DFT results

Li$_{3}$Ta$_{2}$S$_{4}$Cl (R$\bar{3}$m) was studied in DFT-r2SCAN, where its calculated least direct gap equals 1.78 eV.
NaCu$_{2}$InI$_{6}$ (C2) was studied in DFT-HSE06, where its calculated least direct gap equals 1.61 eV.